With r²SCAN, we obtain for Sc2Au2Zn3 in C2/m (+2.4% biaxial strain in the (100) plane, other dimensions held) a computed band gap Eg of 0.00 eV.
With HSE12s, we obtain for C₉H₆FNO₃Te in P-1, no. 2 an electron band mass of 3.23 m₀.
With r²SCAN, we obtain for Ni₂GaSnAl in P2₁/m, no. 11 an atomic volume of 14.9 Å^3/atom.
With PBEsol+D3, we obtain for PbLa₂O₄ in Cmcm, no. 63 a computed band gap Eg of 2.70 eV.
Calculations on BaSrNi2Sn2 in Cm (+1.5% biaxial strain in the (001) plane, other dimensions held) with GGA-PBEsol yield a computed band gap Eg of 0.00 eV.
With r²SCAN, we obtain for L12 Ni3Fe in Pm-3m a N(E) within ~0.2 eV of EF of 0.589 states/eV per atom, a ⟨vF⟩ of 3.892 10⁵ m/s, a spin polarisation near the Fermi level of -55.35 %, a GH of 108.1 GPa, a Hill-averaged Young's modulus of 277.1 GPa and a C11 of 301.6 GPa. In experiments on it, the C11 is 246 GPa (298 K).
With GGA-PBEsol, we obtain for Nb5Ag2 in I4/mmm an atomic volume of 17.3 Å^3/atom.
With GGA-PBEsol, we obtain for SrCuCrS₃ in P2₁/m, no. 11 (up-down-up-down spin configuration) an average distance from each atom to its closest neighbor of 2.419 Å.